First-principles data

Task: estimate the DFT (r2SCAN) result for an O atom (bonded to 3 In and 1 Ga at 1.97 to 2.25 Å) in a-InGaZnO (In:Ga:Zn = 2:2:1) (sample 8, generated by quenching, no defect introduced) (remark: such values missed their lab check; a learned potential made the glass).
Answer: C_Q (e²qQ/h) of ¹⁷O 1.12 MHz and η (EFG) 0.72

Task: estimate the rev-vdW-DF2 result for the reaction CH2C(CH2)NH2* → CH2C(CH2)NH* + H* on Al-terminated θ-CuAl2(001).
Answer: N-H separation at the saddle point for the dissociating bond 1.43 Å, magnitude of the TS imaginary frequency with the slab atoms held fixed 1523 cm^-1, net Bader charge of the adsorbate at the transition state -1.60 e and zero-point energy contribution to the forward activation barrier -0.21 eV

Task: estimate the r2SCAN+rVV10 result for 3-atom W cluster on F-covered Si(100)-(2×1), each dimer atom bearing one F (lowest-energy configuration found, surface reaction allowed) (remark: this method missed its lab check; an atom lies within the surface; it reacts with the surface, and a lower structure may well be missing).
Answer: energy gain per atom on clustering of isolated adatoms (positive if clustering is favourable) 1.31 eV, E/atom above the bulk metal 2.44 eV and average binding energy per atom of the supported cluster, free-atom reference (positive = bound) 5.91 eV

Task: estimate the rev-vdW-DF2 result for BF₃ on the (110) surface of molybdenum.
Answer: smallest bond length between F of the adsorbate and Mo of the surface 2.35 Å, smallest bond length between B of the adsorbate and Mo of the surface 2.47 Å and longest F–B bond in the adsorbed species 1.42 Å